Formula  Space group  System  Method  Result
Fe5Si  P4/mmm  -  PBEsol  cell parameter a 2.788 Å; lattice parameter c 8.246 Å
BaI4  P-1  (100) surface, thickness t = 23.0 Å  MS1  ionisation energy 6.13 eV
Re6Fe6Al3Ga  Fmm2  -  r2SCAN  magnetic moment 0.99 μB per atom
anti-ThCr2Si2-type La2BiO2  -  substitutional Na on the Bi site, on 1 of 5 sublattice sites  HSE06  DOS near EF (about ±0.4 eV) 0.165 states/eV per atom